Computed values

We ran r2SCAN with semicore states on an O atom (bonded to 3 Ga and 1 Zn at 1.96 to 2.06 Å) in amorphous ternary oxide containing gallium and zinc in a mole ratio of 5 to 1 (defect-free, quenched sample 4) (remark: such values missed their lab check; a learned potential made the glass) and found that its NQCC C_Q for ¹⁷O is -2.78 MHz. When an O atom (bonded to 3 Ga; 3.41 Å from the defect) at interstitial H (charge -1; as a hydroxyl; nearest metals Ga at 2.3 Å, Zn at 2.6 Å, In at 2.7 Å, Ga at 2.7 Å and Ga at 3.0 Å) in amorphous In-Ga-Zn oxide (In:Ga:Zn = 3:2:1) is calculated with HSE06 on r2SCAN geometries (remark: such values missed their lab check; a learned potential made the glass; it may ionize in a larger cell; metals trap two of the electrons, and in HSE06 such forms are almost never as stable as charge +1), the NQCC C_Q for ¹⁷O is 5.80 MHz. We ran HSE06 on r2SCAN geometries on an O atom (bonded to 3 Ga and 1 Zn; 3.24 Å from the defect) at an O vacancy (charge +2; the missing O was bonded to 2 Ga and 1 Zn; nearest metals Zn at 2.4 Å, Ga at 2.5 Å, Ga at 2.8 Å, Ga at 2.9 Å and Zn at 3.3 Å) in amorphous ternary oxide containing gallium and zinc in a mole ratio of 2 to 1 (remark: such values missed their lab check; a learned potential made the glass) and found that its NQCC C_Q for ¹⁷O is 4.26 MHz. When an O atom (bonded to 4 In; to 3 In and 1 Zn without the defect; 2.28 Å from the defect) at an O vacancy with one H 3.4 Å away (charge -1; as H on metal; the missing O was bonded to 3 In and 1 Zn; the metals nearest to the vacant site are In at 1.7 Å, In at 2.0 Å, In at 2.4 Å, In at 2.5 Å and Zn at 3.7 Å) in amorphous ternary oxide containing indium and zinc in a mole ratio of 5 to 1 is calculated with r2SCAN (remark: such values missed their lab check; a learned potential made the glass; the structure isn't a minimum in HSE06; it may ionize in a larger cell; metals trap two of the electrons, and in HSE06 such forms are almost never as stable as charge +1), the NQCC C_Q for ¹⁷O is -3.79 MHz and the η (EFG) is 0.09. When an O atom (bonded to 1 Ga and 2 Zn; to 1 Ga and 3 Zn without the defect; 2.50 Å from the defect) at an O vacancy (charge +2; the missing O was bonded to 2 Ga and 1 Zn; nearest metals Ga at 1.9 Å, Zn at 2.2 Å, Zn at 3.3 Å, Zn at 3.5 Å and Zn at 3.5 Å) in amorphous Ga-Zn oxide (Ga:Zn = 1:5) is calculated with r2SCAN (remark: such values missed their lab check; a learned potential made the glass; includes a lasting rearrangement of the glass), the NQCC C_Q for ¹⁷O is 5.62 MHz and the η (EFG) is 0.64. We ran HSE06 on r2SCAN geometries on an O atom (bonded to 2 In and 1 Ga; 3.74 Å from the defect) at an O vacancy holding two H (charge +2; as one H on metal and a hydroxyl; the missing O was bonded to 2 In and 1 Ga; nearest metals Ga at 1.9 Å, In at 2.3 Å, In at 2.4 Å, In at 3.4 Å and Ga at 3.5 Å) in amorphous In-Ga oxide (In:Ga = 1:2) (remark: such values missed their lab check; a learned potential made the glass; includes a lasting rearrangement of the glass) and found that its NQCC C_Q for ¹⁷O is 5.14 MHz. When an O atom (neighbours Zn at 1.90 Å (which has 4 O), Zn at 2.01 Å (4 O), Zn at 2.03 Å (4 O), In at 2.29 Å (5 O); 3.36 Å from the defect) at an O vacancy (charge +2; the missing O was bonded to 2 In and 2 Zn; nearest metals In at 2.1 Å, Zn at 2.4 Å, In at 2.6 Å, Zn at 2.8 Å and Zn at 2.8 Å) in amorphous In-Ga-Zn oxide (In:Ga:Zn = 5:1:3) is calculated with r2SCAN (remark: such values missed their lab check; a learned potential made the glass; includes a lasting rearrangement of the glass), the NQCC C_Q for ¹⁷O is 4.31 MHz and the η (EFG) is 0.65. We ran LAK on r2SCAN geometries on an O atom (bonded to 2 In and 2 Zn at 1.96 to 2.21 Å) in amorphous indium gallium zinc oxide with an atomic ratio of In:Ga:Zn = 3:1:1 (defect-free, quenched sample 5) (remark: such values missed their lab check; a learned potential made the glass) and found that its NQCC C_Q for ¹⁷O is 1.74 MHz. We ran r2SCAN with semicore states on an O atom (bonded to 2 In and 2 Ga at 1.82 to 2.38 Å) in amorphous ternary oxide containing indium and gallium in a mole ratio of 3 to 1 (defect-free, quenched sample 8) (remark: such values missed their lab check; a learned potential made the glass) and found that its NQCC C_Q for ¹⁷O is 3.63 MHz. When an O atom (bonded to 3 In and 1 Ga; 3.89 Å from the defect) at an O vacancy holding one H (charge +1; as H on metal; the missing O was bonded to 2 In and 1 Ga; nearest metals In at 1.9 Å, Ga at 2.0 Å, In at 2.5 Å, In at 3.4 Å and In at 3.4 Å) in amorphous ternary oxide containing indium and gallium in a mole ratio of 2 to 1 is calculated with r2SCAN (remark: such values missed their lab check; a learned potential made the glass), the NQCC C_Q for ¹⁷O is -3.26 MHz and the η (EFG) is 0.78. When an O atom (bonded to 2 In, 1 Ga and 1 Zn; 2.92 Å from the defect) at an O vacancy holding one H (charge +1; as H on metal; the missing O was bonded to 2 In and 2 Zn; nearest metals In at 1.9 Å, Zn at 2.0 Å, Zn at 2.2 Å, In at 3.0 Å and Ga at 3.0 Å) in amorphous In-Ga-Zn oxide (In:Ga:Zn = 1:1:4) is calculated with r2SCAN (remark: such values missed their lab check; a learned potential made the glass), the NQCC C_Q for ¹⁷O is -1.81 MHz and the η (EFG) is 0.71. When an O atom (bonded to 2 In and 1 Ga; 3.09 Å from the defect) at interstitial H (charge -1; as a hydroxyl; nearest metals In at 2.6 Å, In at 2.6 Å, In at 2.7 Å, Ga at 3.1 Å and In at 3.1 Å) in amorphous indium gallium zinc oxide with an atomic ratio of In:Ga:Zn = 4:1:1 is calculated with HSE06 on r2SCAN geometries (remark: such values missed their lab check; a learned potential made the glass; metals trap two of the electrons, and in HSE06 such forms are almost never as stable as charge +1; includes a lasting rearrangement of the glass), the NQCC C_Q for ¹⁷O is 3.72 MHz. When an O atom (neighbours In at 2.17 Å (which has 5 O), In at 2.18 Å (4 O), In at 2.26 Å (6 O), In at 2.30 Å (6 O); 3.77 Å from the defect) at an O vacancy (charge 0; the missing O was bonded to 2 In and 1 Zn; nearest metals In at 1.5 Å, In at 1.9 Å, Zn at 2.1 Å, Zn at 3.6 Å and In at 3.6 Å) in amorphous In-Zn oxide (In:Zn = 2:1) is calculated with r2SCAN (remark: such values missed their lab check; a learned potential made the glass; includes a lasting rearrangement of the glass), the NQCC C_Q for ¹⁷O is -1.47 MHz and the η (EFG) is 0.29. When an O atom (bonded to 2 In and 2 Zn; 2.60 Å from the defect) at interstitial H (charge +1; as a hydroxyl; nearest metals Zn at 2.4 Å, Zn at 2.4 Å, In at 2.5 Å, In at 2.6 Å and In at 2.7 Å) in amorphous indium gallium zinc oxide with an atomic ratio of In:Ga:Zn = 2:1:3 is calculated with r2SCAN (remark: such values missed their lab check; a learned potential made the glass), the NQCC C_Q for ¹⁷O is -2.07 MHz and the η (EFG) is 0.60. When an O atom (bonded to 2 In and 2 Ga; 3.97 Å from the defect) at an O vacancy (charge +2; the missing O was bonded to 1 In and 2 Ga; nearest metals Ga at 1.7 Å, Ga at 2.3 Å, In at 2.5 Å, Ga at 3.0 Å and Ga at 3.2 Å) in amorphous ternary oxide containing indium and gallium in a mole ratio of 1 to 5 is calculated with HSE06 on r2SCAN geometries (remark: such values missed their lab check; a learned potential made the glass; the sign means little, as η is near 1), the NQCC C_Q for ¹⁷O is 2.11 MHz. We ran r2SCAN on an O atom (bonded to 3 In; 3.37 Å from the defect) at an O vacancy holding one H (charge -1; as H on metal; the missing O was bonded to 2 In and 1 Ga; nearest metals In at 1.6 Å, In at 2.1 Å, Ga at 2.4 Å, Zn at 3.6 Å and In at 3.9 Å) in amorphous indium gallium zinc oxide with an atomic ratio of In:Ga:Zn = 10:1:1 (remark: such values missed their lab check; a learned potential made the glass; it may ionize in a larger cell; metals trap two of the electrons, and in HSE06 such forms are almost never as stable as charge +1) and found that its NQCC C_Q for ¹⁷O is 5.28 MHz and its η (EFG) is 0.63.